Relaxed structures from a DFT study of the reaction RuF5* → RuF4* + F* on Al-terminated RuAl(100) precovered with 22.3 Ru per nm²

They can include metastable forms and reference structures, such as a clean host or a free molecule. Learned potentials proposed many of the starting structures, and made any amorphous part.

A slab (Al48Ru60, net moment 3 μB), relaxed in rev-vdW-DF2 with the first 48 atoms held:
108
Lattice="10.7907 0 0 -4.1503 9.9606 0 0 0 30" pbc="T T F"
Al 0 0 6
Al 4.15 0.83 6
Al 8.3 1.66 6
Al 1.66 2.49 6
Al 5.81 3.32 6
Al -0.83 4.15 6
Al 3.32 4.98 6
Al 7.471 5.81 6
Al 0.83 6.64 6
Al 4.98 7.471 6
Al -1.66 8.3 6
Al 2.49 9.131 6
Ru 2.075 0.415 7.496
Ru 6.225 1.245 7.496
Ru -0.415 2.075 7.496
Ru 3.735 2.905 7.496
Ru 7.886 3.735 7.496
Ru 1.245 4.565 7.496
Ru 5.395 5.395 7.496
Ru -1.245 6.225 7.496
Ru 2.905 7.056 7.496
Ru 7.055 7.886 7.496
Ru 0.415 8.716 7.496
Ru 4.565 9.546 7.496
Al 0 0 8.993
Al 4.15 0.83 8.993
Al 8.3 1.66 8.993
Al 1.66 2.49 8.993
Al 5.81 3.32 8.993
Al -0.83 4.15 8.993
Al 3.32 4.98 8.993
Al 7.471 5.81 8.993
Al 0.83 6.64 8.993
Al 4.98 7.471 8.993
Al -1.66 8.3 8.993
Al 2.49 9.131 8.993
Ru 2.075 0.415 10.489
Ru 6.225 1.245 10.489
Ru -0.415 2.075 10.489
Ru 3.735 2.905 10.489
Ru 7.886 3.735 10.489
Ru 1.245 4.565 10.489
Ru 5.395 5.395 10.489
Ru -1.245 6.225 10.489
Ru 2.905 7.056 10.489
Ru 7.055 7.886 10.489
Ru 0.415 8.716 10.489
Ru 4.565 9.546 10.489
Al 0.812 6.652 11.941
Al 10.788 0.002 11.97
Al 4.144 0.826 11.986
Al 8.272 1.679 11.99
Al 1.675 2.465 11.966
Al 5.831 3.307 11.992
Al -0.853 4.158 11.964
Al 3.364 4.951 11.95
Al 7.472 5.817 11.986
Al 5.01 7.466 11.966
Al -1.678 8.312 11.975
Al 2.475 9.149 11.964
Ru 1.281 4.558 13.394
Ru 2.926 7.025 13.394
Ru 2.044 0.41 13.528
Ru -0.433 2.084 13.465
Ru 3.774 2.876 13.51
Ru 5.438 5.371 13.51
Ru -1.259 6.257 13.487
Ru 7.048 7.916 13.528
Ru 0.38 8.716 13.487
Ru 4.55 9.559 13.466
Ru 6.205 1.236 13.561
Ru 7.886 3.757 13.561
Al 1.664 2.53 14.832
Al -0.746 4.198 14.79
Al 3.361 4.953 14.833
Al 0.883 6.605 14.762
Al 4.945 7.452 14.832
Al 2.478 9.035 14.79
Al 10.683 0.072 14.914
Al 8.304 1.658 14.941
Al 4.073 0.777 14.962
Al 5.851 3.293 15.002
Al 7.49 5.902 14.962
Al -1.692 8.322 14.969
Ru -0.308 2.363 16.538
Ru 1.342 4.601 16.454
Ru -0.929 6.143 16.542
Ru 2.91 6.952 16.454
Ru 0.612 8.456 16.542
Ru 4.341 9.336 16.539
Ru 1.782 0.621 16.608
Ru 6.149 0.864 16.574
Ru 3.644 2.901 16.588
Ru 8.208 3.952 16.573
Ru 5.364 5.48 16.588
Ru 6.752 8.077 16.608
Ru -1.69 8.32 17.534
Ru 8.229 1.708 17.554
Ru 5.981 3.207 17.569
Ru 3.982 0.59 17.717
Ru 7.628 6.058 17.717
Ru 10.435 0.237 17.926
Ru 3.302 4.993 18.041
Ru 1.618 2.718 18.121
Ru 4.753 7.421 18.121
Ru -0.489 4.304 18.212
Ru 1.046 6.496 18.153
Ru 2.479 8.756 18.212
